Computed values

## low-density amorphous InGaZnO4 (5.53 g/cm³), Zn atom (bonded to 4 O at 1.93 to 2.01 Å), defect-free quenched configuration #4
LAK on r2SCAN geometries results
remark: such values missed their lab check; a learned potential made the glass
quadrupole coupling C_Q of ⁶⁷Zn: -17.5 MHz